| crystal | system | theory | remark | result |
|---|---|---|---|---|
| C54 TiSi2 | Zn at the Ti position | PBEsol | not checked against measurements | relaxation volume 1.6 Å³; slope of the formation energy with tensile biaxial strain in the (001) plane 7 meV/%; slope of the formation energy with tensile strain under uniaxial stress along [100] 27 meV/% |
| Si–H hydrolysis step for Si(SiH3)3-H in water, facilitated by HF (silicon cluster model) | microsolvated by 3 extra waters, 1 mol/L etchant, associative route | r2SCAN-D4/SMD//B3LYP-D4 | this method missed its lab check; the change with temperature is unreliable | log10 of the Eyring rate per bond in s⁻¹ (80 °C, 1 mol/L of etchant) -6.9 |
| monoclinic HfO2 | interstitial H atom neighboring Si at the Hf position, charge -1, C1 symmetry, local vibrational mode: the 3rd highest of 6 | PBEsol at r2SCAN's lattice | its lab check passed, but had no case like this | harmonic wavenumber 908 cm-1 |
| RhCl⁺ + F dissociation pathway of isolated RhFCl⁺ | - | ωB97M-V//ωB97X-D3(BJ) | not checked against measurements; a ground state's spin is unsure | dissociation energy at 0 K 2.35 eV |